First-principles data

Task: estimate the HSE06 result for In4SiO8 (C2/m).
Answer: V/N 13.1 Å³ per atom

Q: What does PBEsol give for Mg4RhPd2Au (R-3m) (-2% uniaxial strain along [0001])?
A: The V/N is 15.5 Å³ per atom.

Q: What does LDA give for LuAl (Pm-3m)?
A: The elastic modulus C44 is 84.29 GPa and the Poisson's ratio from the Hill-averaged bulk and shear moduli is 0.277.

Task: estimate the r2SCAN+rVV10+SOC result for TaIr5 (Cmmm) (-0.75% biaxial strain in the (001) plane).
Answer: DOS within ~0.2 eV of EF 0.549 states/eV per atom, strain energy 3.380 meV per atom and mean in-plane normal stress in the tension-positive convention -4.941 GPa

Task: estimate the HLE17 result for RbKCd2Cl4Br2 (I4/mmm).
Answer: effective mass of electrons 0.28 mₑ

Q: What does PBEsol give for Rb2BaThTe4 (P2/m)?
A: The effective mass of electrons is 0.63 mₑ.

Q: What does PET-OMat-S (machine-learned potential) give for LiSrAs (P63/mmc)?
A: The lowest zone-centre optic mode frequency (negative when imaginary) is 85.81 cm-1.

Q: What does rev-vdW-DF2 give for W2IrAg (Pmmm)?
A: The DOS within ~0.2 eV of EF is 0.554 states/eV per atom and the mean Fermi speed is 4.580 10⁵ m/s.

Q: What does r2SCAN give for Na2TlSbSe4 (I-42m) (remark: doubtful)?
A: The directional harmonic mean hole mass ⟨1/mh*⟩⁻¹ is 1.284 mₑ.

Q: What does LDA give for β-niobium hemicarbide (remark: doubtful: it includes the strain energy of another functional's geometry)?
A: The ΔE relative to P-3m1 is -13.05 meV per atom.

Q: What does PBEsol give for HfPtPdCu (I-4m2)?
A: The orientationally averaged ρλ figure of merit is 13.97 10⁻¹⁶ Ω m², the resistivity–mean free path product in the basal plane is 18.23 10⁻¹⁶ Ω m², the ρ0λ along c is 9.523 10⁻¹⁶ Ω m², the Poisson's ratio from the Hill-averaged bulk and shear moduli is 0.329, the longitudinal sound speed in the polycrystalline material is 4.553 km/s and the S-wave velocity of the polycrystalline material is 2.298 km/s.

Q: What does BEEF-vdW give for Sr2LuPO6 (Fm-3m) (started as R-3)?
A: The ΔE relative to Fm-3m is 0.00 meV per atom.

Q: What does PBEsol give for Ag2ZnSiSe3S (Pmn21) (remark: doubtful)?
A: The directional harmonic mean hole mass ⟨1/mh*⟩⁻¹ is 0.353 mₑ.

Q: What does r2SCAN give for TaMnRu2 (P4/mmm)?
A: The lowest zone-centre optic mode frequency (negative when imaginary) is 128.2 cm-1.

In experiments on LuNbO4 (C2/c), the static permittivity is 17.4 (ceramic, microwave frequency (GHz)).
Q: What does r2SCAN give for scheelite LuNbO4 (I41/a)?
A: The static dielectric constant κ is 20.4.

Task: estimate the HSE06 result for Cu3Sn (Pm-3m) (remark: without LO-TO splitting).
Answer: highest-frequency Γ mode without LO–TO splitting 191 cm-1

Task: estimate the Stillinger-Weber (force field) result for Cd3Zn3Se5Te (P3m1) (remark: without LO-TO splitting).
Answer: highest-frequency Γ mode without LO–TO splitting 317 cm-1

Q: What does PBEsol give for ScSn2NbO6 (Amm2)?
A: The bulk elastic modulus is 101 GPa.

Q: What does HSE06 give for SnCd3SeTe3 (R3m)?
A: The E_f is -0.48 eV per atom.

Task: estimate the PBEsol+SOC result for Mn8SeTe7 (P3m1) (remark: not the ground state).
Answer: net magnetization 2.49 Bohr magnetons per atom

Q: What does PBEsol give for Fe2Pd3Au (P4/mmm)?
A: The V/N is 14.1 Å³ per atom.

Task: estimate the PBEsol result for PrPt5 (Cmmm).
Answer: net magnetization 0.32 Bohr magnetons per atom

Q: What does CHGNet 0.3.0 (machine-learned potential) give for Sc3NiCu2 (Cmmm) (at 2 GPa)?
A: The lowest zone-centre optic mode frequency (negative when imaginary) is -25.57 cm-1.

Task: estimate the r2SCAN result for Rb4HCl2Br (P2/m).
Answer: V/N 36.1 Å³ per atom

Task: estimate the PET-OMAD-S (machine-learned potential) result for rutile plumbic oxide (+1.2% biaxial strain in the (100) plane).
Answer: lowest zone-centre optic mode frequency (negative when imaginary) 84.68 cm-1

Q: What does rVV10 give for Ta4Se3S5 (P3m1) (remark: without LO-TO splitting)?
A: The highest-frequency Γ mode without LO–TO splitting is 343 cm-1.

Task: estimate the PBEsol result for Pb3Sn3Se2Te4 (C2/m) (+1.5% biaxial strain in the (010) plane) (remark: doubtful: differences from other cells or methods may come from unequal k-meshes, smearings or other settings; without LO-TO splitting).
Answer: highest-frequency Γ mode without LO–TO splitting 120 cm-1

Task: estimate the HSE06 result for Sc2CH2 (P-3m1) (+1% biaxial strain in the (0001) plane, other dimensions held) (remark: without LO-TO splitting).
Answer: highest-frequency Γ mode without LO–TO splitting 1161 cm-1

Q: What does r2SCAN give for Ti2InAlC (P4/mmm)?
A: The ρ is 5.615 g/cm^3, the mean distance to the closest neighbouring atom is 2.248 Å, the a-axis lattice constant is 4.285 Å, the lattice constant c is 4.019 Å and the average of the 2 shortest interatomic distances from the Ti site is 2.143 Å.

Q: What does HSE06 give for Ni5Sb (Cmmm) (remark: without LO-TO splitting)?
A: The highest-frequency Γ mode without LO–TO splitting is 269 cm-1.

Task: estimate the r2SCAN result for SrPdNi4 (P-6m2).
Answer: DOS within ~0.2 eV of EF 0.829 states/eV per atom, degree of spin polarisation around EF -68.97 % and largest atomic spin magnetic moment 0.682 Bohr magnetons

Q: What does r2SCAN give for ZrTi2Si2 (P4/mbm)?
A: The E_f is -0.79 eV per atom.